First-principles data

reactant adduct in the vapor-phase ligand-exchange step HfH$_{3}$Cl + BH$_{3}$ → HfH$_{4}$ + BH$_{2}$Cl, in the singlet electronic state; ωB97X-D3(BJ); B-Cl bond distance (bond that forms during the reaction): 4.00 Å; Mayer bond order of the new B–Cl bond made by the reaction: 0.00